First-principles data

MnZn2P2 (No. 164) was studied in r2SCAN+rVV10, where its formation energy equals -0.30 eV per atom.